DFT results

## Sb2Se2Te, sheet, bilayer, 180° twist, Se on top of Sb
DFT (r2SCAN) results
remark: doubtful
E_vac − E_VBM: 4.64 eV

## Sc2SeTe2, sheet
PBE+D3(BJ) results
remark: doubtful
E_vac − E_VBM: 5.31 eV

## PbBr2, sheet, two layers, parallel, Br over a deeper Br
DFT (LDA) results
E_vac − E_VBM: 7.10 eV

## tungsten disulphide, sheet
r2SCAN+rVV10 results
E_vac − E_VBM: 5.92 eV

## Sb2SeTe2, sheet
HSE06@PBE results
remark: doubtful
E_vac − E_VBM: 5.52 eV

## SSeSi, sheet, 2L, parallel orientation, Se eclipsing Se
LDA+SOC results
remark: doubtful
E_vac − E_VBM: 6.00 eV

## antimony triselenide, sheet, bilayer, one layer rotated by 180°, Se over deeper-lying Se
PBE+D3(BJ) results
E_vac − E_VBM: 5.15 eV

## PtSSe, sheet, parallel-stacked bilayer, S on top of Pt
DFT (r2SCAN) results
remark: doubtful
E_vac − E_VBM: 5.15 eV

## molybdenum disulphide, sheet, bilayer, 0° twist, S at the hollow site
MS2 results
remark: doubtful
E_vac − E_VBM: 5.54 eV

## SeTeW, sheet, parallel-stacked bilayer, Se on top of Te
DFT (r2SCAN) results
remark: doubtful
E_vac − E_VBM: 4.04 eV

## GeBiSbS4, sheet
DFT-PBEsol results
remark: doubtful
E_vac − E_VBM: 5.91 eV

## indium monoselenide, sheet
PBE+D3(BJ) results
E_vac − E_VBM: 5.99 eV